Task: estimate the DFT-r2SCAN result for Ti6MnP2 (P-62m, hexagonal).
Answer: DOS(EF) 0.58 per eV per atom

Q: What does DFT-r2SCAN give for CaRh2GaSi (P4/nmm, tetragonal)?
A: The CIELAB lightness L* is 80, the colour parameter a* is 2, the CIELAB b* is 5 and the C*ab is 6.

Task: estimate the r2SCAN+rVV10 result for Rb2HgTe2 (Ibam, orthorhombic).
Answer: 5p-projected electron count per Te site in the occupied bands 5.1 and barycentre of the filled part of the Te 5p band referenced to the valence band edge Ev -1.14 eV

Q: What does DFT-r2SCAN give for ordered Zr2Ga0.5Al0.5 (P4/mcc, tetragonal)?
A: The Al–Al nearest-neighbor distance is 2.72 angstrom, the Ga–Ga nearest-neighbor distance is 2.72 angstrom and the nearest-neighbour Zr–Ga distance is 2.88 angstrom.